Simulation summary

When stannite Cu₂ZnSnSe₄ (under uniaxial strain of +1.6% in the [100] direction, other dimensions fixed) is calculated with DFT-r2SCAN, the mean nearest-neighbor separation is 2.451 Å, the minimum first-shell distance around Se is 2.421 Å and the longest Se bond length in the first coordination shell is 2.597 Å.

We ran SevenNet-l3i5 (machine-learned potential) on D019 Ti₃Ga (remark: without LO-TO splitting) and found that its ω_max(Γ) is 254 cm⁻¹.